Q: What does rev-vdW-DF2 give for Rh(EtCp) adsorbed on Rh(100)?
A: The shortest Rh-Rh bond length at the adsorbate/surface interface is 2.58 Å, the max. C-C bond length (adsorbate) is 1.52 Å and the maximum Rh–C bond distance in the adsorbate is 2.23 Å.